Calculated properties

Zr at the Rh(111)/β-Si<sub>3</sub>N<sub>4</sub>(0001) coincidence interface, one solute atom per 1.56 nm², matched at 25:3 surface cells, rotated by 30°, Si3N4 strained by 2% and 2% by RPBE (remark: the same calculation in r2SCAN missed its lab check; an idealized interface, with no sites tried inside the Si3N4; the fracture surfaces are metastable; includes a transfer of charge that parted faces wouldn't have) -> Rice-Wang change in work of separation per solute atom, solute on the Si<sub>3</sub>N<sub>4</sub> fracture surface (negative if embrittling) 1.11 eV
substitutional Cl on the Sc sublattice at the Al<sub>3</sub>Sc(111)/N-terminated wurtzite AlN(000-1) coincidence interface, one solute atom per 1.16 nm², matched at 4:13 surface cells, rotated by 13.9°, AlN strained by 3.2% and 3.2% by DFT-PBEsol (remark: the same calculation in r2SCAN missed its lab check; an idealized interface, with no sites tried inside the AlN; a lower, rearranged form isn't counted; the conductor would break within itself first; the fracture surfaces are metastable) -> Rice-Wang change in work of separation per solute atom, solute on the Al<sub>3</sub>Sc fracture surface (negative if embrittling) -1.31 eV
Ru substituting for Co at the Σ9 (221)[1-10] symmetric tilt grain boundary in fluorite CoSi2, one solute atom per 1.27 nm² by RPBE (remark: not checked against measurements; the fracture surfaces are metastable) -> solute-induced change in the work of separation per solute atom in the Rice-Wang model, solute staying where cleavage leaves it (negative = embrittling) 0.17 eV
W at the coincidence interface of Cu(111) with Ti(0001), one solute atom per 0.66 nm², matched at 4:3 surface cells, rotated by 30°, Ti strained by -0.6% and -0.6% by RPBE (remark: the same calculation in r2SCAN missed its lab check; an idealized interface, with no sites tried inside the Ti; the conductor would break within itself first) -> Rice-Wang change in work of separation per solute atom, solute on the Cu fracture surface (negative if embrittling) 0.80 eV
Al<sub>3</sub>Sc(111)/WC-type TaN(0001) CSL heterointerface (N-terminated TaN) with interstitial C, one solute atom per 0.87 nm², matched at 1:4 surface cells, rotated by 0°, TaN strained by -1.6% and -1.6% by DFT-PBEsol (remark: the same calculation in r2SCAN missed its lab check; an idealized interface, with no sites tried inside the TaN; the conductor would break within itself first; the fracture surfaces are metastable) -> Rice-Wang change in work of separation per solute atom, solute on the Al<sub>3</sub>Sc fracture surface (negative if embrittling) -0.57 eV
In at the Σ7 [-111] symmetric tilt boundary with a (321) boundary plane in bcc Mo, one solute atom per 0.93 nm² by DFT-PBEsol (remark: only its sign in r2SCAN was checked against measurements) -> change in Griffith work of interfacial separation per solute atom (Rice-Wang, negative if embrittling), solute at the energetically preferred site on either fracture surface -1.56 eV
interstitial F at the coincidence interface of C54 TiSi2(001) with Si-terminated 3C-SiC(111), one solute atom per 0.59 nm², matched at 3:7 surface cells, rotated by 10.7°, SiC strained by 1.6% and 1%, with a the shortest axis and c the longest by RPBE (remark: the same calculation in r2SCAN missed its lab check; an idealized interface, with no sites tried inside the SiC; may depend strongly on the coverage) -> Rice-Wang change in work of separation per solute atom, solute on the TiSi<sub>2</sub> fracture surface (negative if embrittling) -2.79 eV
Mo-for-Ni substitution at the (011) twin interface in MnP-type NiSi, one solute atom per 0.66 nm² by RPBE (remark: not checked against measurements) -> change in Griffith work of interfacial separation per solute atom (Rice-Wang, negative if embrittling), solute at the energetically preferred site on either fracture surface -0.03 eV
interstitial B at the coincidence interface of tetragonal MoSi2(110) with N-terminated wurtzite AlN(000-1), one solute atom per 0.71 nm², matched at 4:9 surface cells, rotated by 0.1°, AlN strained by -2.8% and -3.1% by DFT-r2SCAN (remark: this method missed its lab check; an idealized interface, with no sites tried inside the AlN; the fracture surfaces are metastable; the conductor would break within itself first; includes a transfer of charge that parted faces wouldn't have) -> Rice-Wang change in work of separation per solute atom, solute on the AlN fracture surface (negative if embrittling) -3.82 eV, ΔW<sub>sep</sub>/A, solute on the AlN fracture surface -0.86 J/m^2
Pd substituting for Cu at the Σ5 (310)[001] symmetric tilt grain boundary in θ-CuAl2, one solute atom per 0.91 nm² by RPBE (remark: not checked against measurements) -> solute-induced change in the work of separation per solute atom in the Rice-Wang model, solute staying where cleavage leaves it (negative = embrittling) 0.17 eV
Ta at the W(001)/TiN(001) coincidence interface, one solute atom per 0.80 nm², matched at 8:9 surface cells, rotated by 45°, TiN strained by -0.2% and -0.2% by DFT-r2SCAN (remark: this method missed its lab check; an idealized interface, with no sites tried inside the TiN) -> Rice-Wang change in work of separation per solute atom, solute on the W fracture surface (negative if embrittling) -0.50 eV, solute-induced change in work of separation, with the solute on the W side after fracture -0.10 J/m^2
Mn at the coincidence interface of Cu(111) with two sheets of 2H-MoS2, one solute atom per 1.04 nm², matched at 19:12 surface cells, rotated by 6.6°, MoS2 strained by -0.2% and -0.2% by r2SCAN+rVV10 (remark: the same calculation in r2SCAN missed its lab check; an idealized interface, with no sites tried inside the MoS2) -> Rice-Wang change in work of separation per solute atom, solute on the Cu fracture surface (negative if embrittling) -0.09 eV, solute-induced change in work of separation, with the solute on the Cu side after fracture -0.01 J/m^2
substitutional Cu on the Ti site at the Σ5 (210)/[001] STGB of rock-salt TiN, one solute atom per 0.80 nm² by RPBE (remark: not checked against measurements) -> change in Griffith work of interfacial separation per solute atom (Rice-Wang, negative if embrittling), solute at the energetically preferred site on either fracture surface -0.46 eV
interstitial N at the coincidence interface of Si-terminated NiSi2(111) with N-terminated TiN(111), one solute atom per 0.88 nm², matched at 7:12 surface cells, rotated by 10.9°, TiN strained by -2.8% and -2.8% by RPBE (remark: the same calculation in r2SCAN missed its lab check; an idealized interface, with no sites tried inside the TiN; the fracture surfaces are metastable; the conductor would break within itself first) -> Rice-Wang change in work of separation per solute atom, solute on the TiN fracture surface (negative if embrittling) 0.20 eV
Mg replacing Si at the (211) twin in C11b-structured WSi<sub>2</sub>, one solute atom per 0.85 nm² by DFT-PBEsol (remark: not checked against measurements) -> solute-induced change in the work of separation per solute atom in the Rice-Wang model, solute staying where cleavage leaves it (negative = embrittling) 0.62 eV
Cu Σ5 (001) twist GB (fcc) with Ni, one solute atom per 0.64 nm² by DFT-PBEsol (remark: only its sign in r2SCAN was checked against measurements) -> change in Griffith work of interfacial separation per solute atom (Rice-Wang, negative if embrittling), solute at the energetically preferred site on either fracture surface -0.03 eV
ruthenium substituted for aluminum at the symmetrical Σ11 (113)[1-10] tilt boundary in Al<sub>3</sub>Sc with the L1_2 structure, one solute atom per 1.11 nm² by RPBE (remark: not checked against measurements) -> change in Griffith work of interfacial separation per solute atom (Rice-Wang, negative if embrittling), solute at the energetically preferred site on either fracture surface 0.06 eV
Y at the coincidence interface of Cu(111) with bcc Ta(110), one solute atom per 0.78 nm², matched at 14:10 surface cells, rotated by 10.2°, Ta strained by 3.1% and -2.7% by DFT-PBEsol (remark: the same calculation in r2SCAN missed its lab check; an idealized interface, with no sites tried inside the Ta; the conductor would break within itself first) -> Rice-Wang change in work of separation per solute atom, solute on the Ta fracture surface (negative if embrittling) -0.50 eV
Sn at the coincidence interface of Mo(110) with bcc Ta(110), one solute atom per 0.63 nm², matched at 9:8 surface cells, rotated by 19.5°, Ta strained by 1.1% and 1.1% by DFT-PBEsol (remark: the same calculation in r2SCAN missed its lab check; an idealized interface, with no sites tried inside the Ta; an atom of the conductor has entered the other material) -> Rice-Wang change in work of separation per solute atom, solute on the Mo fracture surface (negative if embrittling) -2.86 eV
Ni at the coherent Rh(111)/Ru(0001) interface, one solute atom per 0.75 nm², matched at 1:1 surface cells, rotated by 0°, Ru strained by -0.6% and -0.6% by DFT-PBEsol (remark: the same calculation in r2SCAN missed its lab check; an idealized interface, with no sites tried inside the Ru; the conductor would break within itself first) -> Rice-Wang change in work of separation per solute atom, solute on the Rh fracture surface (negative if embrittling) -0.03 eV
Mo-site P substitution at the coincidence interface joining tetragonal MoSi<sub>2</sub>(110) to Si-terminated 3C-SiC(111), one solute atom per 0.71 nm², matched at 4:9 surface cells, rotated by 0.1°, SiC strained by -2% and -2.3% by DFT-r2SCAN (remark: this method missed its lab check; an idealized interface, with no sites tried inside the SiC; includes a transfer of charge that parted faces wouldn't have) -> Rice-Wang change in work of separation per solute atom, solute on the SiC fracture surface (negative if embrittling) -3.02 eV, ΔW<sub>sep</sub>/A, solute on the SiC fracture surface -0.68 J/m^2
Ru at the coincidence interface of Cu(111) with W(110), one solute atom per 1.11 nm², matched at 10:8 surface cells, rotated by 5.3°, W strained by -0.3% and -2.3% by RPBE (remark: the same calculation in r2SCAN missed its lab check; an idealized interface, with no sites tried inside the W; the conductor would break within itself first) -> Rice-Wang change in work of separation per solute atom, solute on the W fracture surface (negative if embrittling) -0.11 eV
Zr segregant at the Σ11 (113)[1-10] STGB in fcc Rh, one solute atom per 0.84 nm² by DFT-PBEsol (remark: only its sign in r2SCAN was checked against measurements) -> change in Griffith work of interfacial separation per solute atom (Rice-Wang, negative if embrittling), solute at the energetically preferred site on either fracture surface -0.26 eV
Ge at the coincidence interface of Ru(0001) with Ti-terminated TiN(111), one solute atom per 1.01 nm², matched at 16:13 surface cells, rotated by 13.9°, TiN strained by 0.3% and 0.3% by DFT-r2SCAN (remark: this method missed its lab check; an idealized interface, with no sites tried inside the TiN; the conductor would break within itself first) -> Rice-Wang change in work of separation per solute atom, solute on the TiN fracture surface (negative if embrittling) -0.36 eV, ΔW<sub>sep</sub>/A, solute on the TiN fracture surface -0.06 J/m^2